Calculated properties

SiSn [P63mc] was studied in PBEsol, where its atomic volume equals 26.9 Å³/atom.
Within r²SCAN, W₃GeO₈ [Pmmm, no. 47] is found to have an atomic volume of 10.8 Å³/atom.